DFT results

* KNaS [Pnma]: r2SCAN meta-GGA formation energy -1.30 eV per atom